Calculated properties

Q: What does PBE+D3 give for a free-standing 2D crystal of ZnI2O6 (space group #143) (number of layers: 1) (remark: doubtful: it includes the strain energy of another functional's geometry)?
A: The formation energy from the elements is -0.20 eV/atom.

Task: estimate the PBE+D2 result for Al2PAs (space group #156).
Answer: calculated E_g^dir 1.830 eV

Q: What does r²SCAN give for RuCo5 (space group #12)?
A: The electronic density of states near the Fermi level (within about 0.2 eV) is 0.779 states/eV per atom, the spin polarization near the Fermi level is -46.94 % and the max. atomic spin moment m_s is 1.927 μB.

Q: What does PBE+D3(BJ) give for neutral F in an interstitial position (F_i) in PtSSe (space group #156) (supercell of 24 atoms) (remark: doubtful)?
A: The net spin magnetic moment per cell is 0.248 μB and the max. atomic spin moment m_s is 0.013 μB.

Task: estimate the PET-OMat-S (machine-learned potential) result for a neutral Hg-on-Te antisite (site 1 of 6) in CdHgZn4Te6 (space group P3m1) (36-atom cell, from the pure elements).
Answer: defect formation energy 2.60 eV

Task: estimate the GGA-PBE result for the TiMo2(010) surface (space group #69) (4.6 Å thick film).
Answer: E_surf 2.45 J/m²

Q: What does RPBE give for In2Al2Se3S3 (space group #5) (remark: doubtful: it includes the strain energy of another functional's geometry)?
A: The mixing energy relative to InAlS3 and InAlSe3 in the R32 structure is 7.470 meV atom⁻¹.

Task: estimate the LDA result for a sheet of 1T-HfSe2 (space group P-3m1) (4 layers).
Answer: E_vac − E_VBM 5.66 eV

Task: estimate the GGA-PBE result for a neutral F interstitial in Cd2Hg3Se2Te3 (space group Cm) (30-atom cell).
Answer: largest displacement of a host atom 0.326 Å

Task: estimate the PBE0@PBE result for PdTa2N3Br3 (space group #8).
Answer: calculated E_g^dir 2.532 eV

Task: estimate the r²SCAN result for In5GaAs2P4 (space group #1).
Answer: harmonic mean of the directional hole effective masses 0.173 mₑ

Task: estimate the GGA-PBEsol result for the (11-20) surface of LaY (space group R3m) (5.5 Å film).
Answer: electronic density of states near the Fermi level (within about 0.2 eV) 2.011 states/eV per atom

Q: What does LDA give for ScInGa4Al6N12 (space group #1) (remark: doubtful: it includes the strain energy of another functional's geometry)?
A: The formation energy from the elements is -1.31 eV/atom.

Task: estimate the GGA-PBE result for a neutral Al vacancy (Vac_Al) (site 2 of 2) in D022 vanadium trialuminide (supercell of 36 atoms).
Answer: avg. 1NN radial relaxation around the defect (+ outward, − inward) -0.056 Å and largest displacement of a host atom 0.196 Å

Q: What does r²SCAN give for the Hf2CN(010) surface (space group #12) (6.5 Å thick film) (remark: doubtful: it includes the strain energy of another functional's geometry)?
A: The E_surf is 3.43 J/m².

Q: What does rev-vdW-DF2 give for a free-standing 2D crystal of GeSb2SeTe3 (space group #160) (number of layers: 1)?
A: The formation energy from the elements is -0.09 eV/atom.

Q: What does GGA-PBEsol give for Ta substituting for Mo in a sheet of WMoTe4 (16.7% Ta) (remark: doubtful: the average over energy may be far from the value at the Fermi level itself, and can even change the other way)?
A: The electronic density of states near the Fermi level (within about 0.4 eV) is 0.284 states/eV per atom.

Q: What does SCAN give for a neutral H interstitial in Ti2HfCN2 (space group I4/mmm) (30-atom cell, from the pure elements) (remark: doubtful: it includes the strain energy of another functional's geometry)?
A: The defect formation energy is 1.57 eV.

Task: estimate the SevenNet-l3i5 (machine-learned potential) result for a neutral In vacancy (V_In) in Ag6InSn (space group #123) (32-atom host supercell, chemical potentials taken from the elemental phases).
Answer: defect formation energy 0.84 eV

Q: What does PET-OMat-S (machine-learned potential) give for a neutral N vacancy (V_N) (site 3 of 4) in InAl3N4 (space group #156) (32-atom host supercell, chemical potentials taken from the elemental phases)?
A: The defect formation energy is 4.48 eV.

Task: estimate the GGA-PBEsol result for the In2GaP3(100) surface (space group #44) (4.0 Å thick film).
Answer: mean distance to the closest neighbouring atom 2.364 Å, film thickness measured between the outermost atomic centers 2.518 Å and closest atom–atom distance 2.287 Å

Task: estimate the PBEsol+D3(BJ) result for a free-standing 2D crystal of MgCd2Cl6 (space group #162) (3-layer).
Answer: E_vac − E_VBM 7.90 eV

Task: estimate the GGA-PBE result for Zn incorporated on the In sublattice (Zn_In) in CuAu-type InGaAs2 (substituted fraction x = 1/8).
Answer: ΔE_sub 0.35 eV

Q: What does r²SCAN give for κ-Hf9W4S?
A: The electronic density of states near the Fermi level (within about 0.4 eV) is 0.710 states/eV per atom.

Task: estimate the LDA result for Al incorporated on the Ge sublattice (Al_Ge) (site 3 of 3) in Ge3Si5 (space group #8) (dopant: Al, 8.33%).
Answer: calculated width of the largest electronic gap close to E_F 0.468 eV and calculated HOMO-LUMO gap 0.000 eV

Q: What does GGA-PBEsol give for S substituting for I in a sheet of Pd5AlI2 (1 in 8) (remark: doubtful)?
A: The electronic density of states near the Fermi level (within about 0.4 eV) is 0.457 states/eV per atom.

Task: estimate the GGA-PBEsol result for Cd incorporated on the In sublattice (Cd_In) in InGaN2 (space group #160) (dopant: Cd, 25%).
Answer: a-axis length 3.333 Å, lattice parameter c 16.73 Å, average distance from the dopant site to its 4 nearest neighbors 2.170 Å and ΔV/V (per-atom volumes) 0.049 %

Q: What does LDA give for InAlS3 (space group #155)?
A: The bulk modulus B is 96 GPa.

Q: What does mBJ give for substitutional zinc on the boron site in calcite-type AlBO3 (space group #167) (site fraction 1/8)?
A: The net spin magnetic moment per cell is 1 μB and the max. atomic spin moment m_s is 0.228 μB.

Task: estimate the r²SCAN result for neutral antisite Ca on the Mg sublattice (Ca_Mg) in CaMg2As2 (space group #164) (supercell of 30 atoms).
Answer: avg. 1NN radial relaxation around the defect (+ outward, − inward) 0.120 Å and largest displacement of a host atom 0.134 Å

Q: What does GGA-PBEsol give for the LiBeIrCu(110) surface (space group #216) (5.9 Å thick film)?
A: The mean distance to the closest neighbouring atom is 2.335 Å, the film thickness measured between the outermost atomic centers is 5.739 Å and the closest atom–atom distance is 2.251 Å.

Task: estimate the PBE0@PBE result for the wurtzite aluminum nitride(10-10) surface (space group #186) (8.1 Å thick film).
Answer: calculated E_g^dir 4.629 eV
When bulk AlN (wurtzite, P63mc) is measured, the band gap is 6.2 eV (300 K, direct).